{"compound": "Sc₈Se", "space_group": "P6̄2m", "system": "neutral vacancy on the Sc sublattice (VSc) (13-fold site), supercell of 27 atoms, under selenium-rich conditions", "method": "r2SCAN", "defect formation energy [eV]": 1.8}